Computed values

## trigonal ZrSi3C4 (P3m1)
PBE0@PBE results
calculated smallest direct gap: 1.707 eV